Computed values

crystal, symmetry, functional, remark, structural energy difference relative to the P213 form [meV per atom]
RuSi, P63/mmc, DFT (PBEsol), doubtful: it includes the strain energy of another functional's geometry, 269.3
CoSi, Fm-3m, PET-OMat-S (machine-learned potential), -, 723.9
low cristobalite (silicon(IV) oxide), -, Tersoff (force field), -, -35.29
FeSi, Fm-3m, r2SCAN meta-GGA, not the ground state; doubtful: it includes the strain energy of another functional's geometry, 759.9